Simulation summary

r²SCAN gives a Zn atom (bonded to 4 O; 3.27 Å from the defect) at interstitial H (charge +1; as a hydroxyl; nearest metals In at 2.6 Å, Ga at 2.7 Å, Zn at 2.7 Å, Zn at 2.8 Å and Ga at 3.0 Å) in amorphous InGaZnO4 (remark: such values missed their lab check; a learned potential made the glass) a QCC C_Q for Zn-67 of 15.6 MHz and an EFG asymmetry parameter η of 0.88.